A molybdenum-on-aluminum substitution (MoAl) in GaAl₇N₈ in No. 8 (ordered compound, not a random alloy, Wyckoff site 4b, 4 × N at d_avg = 1.89 Å) was studied in r²SCAN with HSE06 band edges (remark: a charge may not be stable), where its lowest stable charge equals -2 e.

Mo on C's site in C in Fd-3m was studied in DD-RSH-CAM, where its lowest stable charge equals -1 e.

Within DFT-HSE06, an interstitial carbon atom (Cᵢ) in alpha-germanium monoselenide (remark: a lower state may be missing; a further charge may be stable; this method missed its lab check) is found to have a lowest stable charge of -2 e.

Within r²SCAN+rVV10 with HSE06 band edges, interstitial Al in 2H-WS2 in P63/mmc (remark: a lower state may be missing; a further charge may be stable) is found to have a lowest stable charge of 0.00 e.

Within DD-RSH-CAM, a nickel-on-gallium substitution (NiGa) in alpha-gallium(III) oxide (remark: a further charge may be stable; this method missed its lab check) is found to have a lowest stable charge of -1 e.

Within DD-RSH-CAM, interstitial Cu in HfO2 in Pca21 (remark: a lower state may be missing; the carriers may be the host's own; a further charge may be stable; this method missed its lab check) is found to have a lowest stable charge of -1 e.

A bromine-on-nitrogen substitution (BrN) in α-silicon nitride in No. 159 (Wyckoff position 6c, coordinated by 3 Si at an average distance of 1.73 Å) was studied in DFT-HSE06 (remark: a charge may not be stable; a further charge may be stable; the carriers may be the host's own), where its lowest stable charge equals -4 e.

Interstitial Cr in 4H-SiC in P63mc was studied in DD-RSH-CAM (remark: a lower state may be missing; a charge may not be stable; this method missed its lab check), where its lowest stable charge equals -1 e.